1. (112̄0) Rb₂LiRhH₆ surface in P3̄m1, 11.8 Å thick film: HSE06 theoretical minimum vertical band gap 3.836 eV
2. Sc4Ge3 in I-43d: LDA (remark: doubtful: the average over energy may be far from the value at the Fermi level itself, and can even change the other way) average DOS within approximately ±0.4 eV of the Fermi level 0.504 states/eV per atom
3. B₄As₃P in P4̄3m: LAK volume 13.5 A^3/atom
4. Ga4TeSeS2, Sb substituting for Se in a sheet, 1 in 4: HSEsol theoretical largest spacing between adjacent energy levels near the Fermi level 1.373 eV, theoretical E_gap (HOMO-LUMO) 0.715 eV, cell spin magnetic moment 1 μB, highest spin moment of any atom 0.252 μB
5. PdV₂Te₆, W(V) in a sheet, 1 in every 6 substituted: HSE06 (remark: doubtful: this k-mesh is coarse for a metal) work function Φ 4.78 eV
6. Cr2B in I4/mcm, Ti substituting for Cr, 1 in 16: r²SCAN+rVV10 average DOS within approximately ±0.4 eV of the Fermi level 0.729 states/eV per atom
7. Fe₅PtPd₄ in P4/mmm: PBEsol (remark: without LO-TO splitting) highest Γ-point phonon frequency 262 cm-1
8. RuSe₂ in C2/m, 2D form, 1 ML: rMS-RPBEl electron affinity (EA) 4.05 eV
9. Sc₂VAlO₆ in R3, Mn(V), 1 in every 4 substituted: PBEsol+SOC cell spin magnetic moment 9.996 μB, highest spin moment of any atom 4.168 μB, maximum absolute m_orb over all atomic sites 0.065 μB
10. MgZnGeO4 in Imma: SevenNet-l3i5 (machine-learned potential) transverse wave speed c_T in a polycrystalline solid 3.864 km s⁻¹, elastic Debye temperature θ_D 584.6 K
11. ilmenite-type NiTiO₃, Mo(Ti), x_Mo = 25%: LDA (remark: not the ground state; doubtful) cell spin magnetic moment 6 μB, highest spin moment of any atom 1.427 μB
12. TaSn₃S₆Se₂ in Pm, 2D form, 2 layers thick: r²SCAN+D3(BJ) average nearest-neighbour interatomic distance 2.539 Å, geometric thickness (center to center of the outermost atoms) 9.198 Å, mean interlayer distance 6.013 Å
13. BaSrSi in F4̄3m: B3PW91 theoretical largest spacing between adjacent energy levels near the Fermi level 1.002 eV, theoretical E_gap (HOMO-LUMO) 1.002 eV
14. Ca₃Cu₂ in P4/mbm: HSE12 average DOS within approximately ±0.4 eV of the Fermi level 0.534 states/eV per atom
15. D019 WCo₃ in P6₃/mmc, Sr(W), 1 in every 6 substituted: PBEsol ΔE_sub 4.48 eV
16. ZrBrCl in P2₁/m: r²SCAN+D3(BJ) enthalpy of formation -1.83 eV per atom
17. La₃NiSn in P6₃/mmc, Pb(Sn), 1 in every 6 substituted: r²SCAN+SOC (remark: doubtful: the cells may differ in a second way, such as a distortion that only some of them made, so their differences needn't come from the stated change) average DOS within approximately ±0.4 eV of the Fermi level 0.979 states/eV per atom
18. Mg₂TiIn₃S₈ in R3̄m, V(S)× (next to 3 In and 1 Mg), 28-atom supercell, referenced to the pure elements: HSE06 (remark: doubtful: it includes the strain energy of another functional's geometry) defect formation energy 2.83 eV
19. (112̄0) InGa₂B₂Sb₅ surface in R3m, 4.1 Å thick film: PBEsol theoretical bandgap energy 1.02 eV
20. rock-salt SnSe in Fm3̄m, Rh(Sn), 1 in every 27 substituted: LDA (remark: doubtful) cell spin magnetic moment 1.014 μB, highest spin moment of any atom 0.548 μB
21. Y₄N₂STe₂ in C2/m: HSEsol+SOC theoretical bandgap energy 1.41 eV
22. Pt5Ag7 in Pm: r2SCAN cell parameter a 8.055 Å, lattice constant b 2.811 Å, c-axis length 8.621 Å
23. CaV₂O₅ in Pmmn: HSE06 (remark: doubtful) theoretical largest spacing between adjacent energy levels near the Fermi level 3.382 eV
24. (010) Rb₄Au₂O surface in C2/m, 8.7 Å thick film: r2SCAN theoretical minimum vertical band gap 1.282 eV